{"formula": "amorphous InGaZnO4 of low density (5.24 g/cm³)", "case": "O atom (neighbours Ga at 1.80 Å (which has 3 O), Zn at 1.90 Å (4 O), In at 2.12 Å (5 O); 2.81 Å from the defect) at an O vacancy holding one H (charge +1; as H on metal; the missing O was bonded to 2 Ga and 1 Zn; nearest metals Ga at 1.8 Å, Ga at 1.9 Å, Zn at 2.6 Å, Zn at 3.0 Å and Zn at 3.2 Å)", "xc": "LAK ΔSCF on r²SCAN geometries", "remark": "not checked against measurements; a learned potential made the glass; without the cell's charged background, about 0.2 eV higher per unit of positive charge", "core-level O 1s binding-energy shift (relative to its element's mean in the defect-free film) [eV]": 0.17}